Simulation summary

When one impact of a neutral 50 eV Ar atom on pristine Mo(110) (polar angle of incidence 75°, impact parameters of 1.79 Å and 1.24 Å with respect to two first-layer Mo atoms, surface temperature 0 K, depth counted downward from the top host atom) is calculated with r²SCAN molecular dynamics (remark: one trajectory, not a mean), the depth of the incident particle at 0.8 fs is -4.19 angstrom, the depth of the incident particle at 5 fs is -4.02 angstrom, the depth of the incident particle at 9.2 fs is -3.86 angstrom, the depth of the incident particle at 13.4 fs is -3.69 angstrom, the depth of the incident particle at 17.6 fs is -3.52 angstrom and the depth of the incident particle at 21.7 fs is -3.35 angstrom.
When one impact of a neutral 25 eV Xe atom on (100)-oriented silicon with 13.5 × 10¹⁴ fluorine atoms/cm² added to its bare p(2×2) asymmetric-dimer surface (target at 0 K, bombarded at normal incidence, line of incidence 0.72 Å from F (1.0 Å above the surface) and 1.81 Å from Si (0.2 Å deep), depth zero at the highest host atom, negative on the vacuum side) is calculated with r²SCAN molecular dynamics (remark: one trajectory, not a mean), the depth of the incident particle at 63.8 fs is -1.30 angstrom, the depth of the incident particle at 82.7 fs is -0.68 angstrom, the depth of the incident particle at 191.1 fs is 1.70 angstrom, the depth of the incident particle at 350.1 fs is 1.47 angstrom, the depth of the incident particle at 551.1 fs is -1.30 angstrom and the depth of the incident particle at 698.1 fs is -3.74 angstrom.
We ran r²SCAN molecular dynamics on one impact of a neutral 25 eV H atom on amorphous SiO2 with 4.1 Si-CH3 per nm² (incident along the normal, on a line that passes 0.98 Å from H 1.2 Å above the top and 1.54 Å from H 1.4 Å above the top, slab at 0 K, at the moment of the greatest force on the projectile) (remark: the slab is thin for this impact; one trajectory, not a mean; a learned potential made the glass) and found that its depth of the impinging particle referenced to the topmost atom of the host (positive downwards) is 7.70 angstrom.